Calculated properties

According to evGW0 from r²SCAN, GaAl2P3 (space group Cmc21, No. 36) has a minimum direct band gap (evGW0) of 3.22 eV.